Simulation summary

DFT (r2SCAN) predicts that tetragonal TbCmV₂O₈ (I4̄m2) has a mean atomic volume of 13.8 Å³/atom.
r²SCAN+rVV10 gives triclinic C₁₁H₁₇CdCl₂N₃ (P1̄) a mean atomic volume of 10.0 Å³/atom.
DFT (r2SCAN) gives Ti2RuAl (P4/mmm) a mean atomic volume of 15.1 Å³/atom.
DFT (r2SCAN) predicts that Cu5Au6Sb (P2/m) has a mean atomic volume of 15.7 Å³/atom.
DFT (r2SCAN) gives orthorhombic B₁₀Ca₂Mn (Pbam) a mean atomic volume of 10.3 Å³/atom.
DFT (r2SCAN) gives monoclinic KNa₄O₅Sb (C2/m) a mean atomic volume of 14.9 Å³/atom.
DFT (r2SCAN) gives rhombohedral AgNiSn₆ (R3̄) a mean atomic volume of 24.2 Å³/atom.
DFT (r2SCAN) predicts that trigonal O₆PaPb₂Rb₃ (P3̄m1) has a mean atomic volume of 21.1 Å³/atom.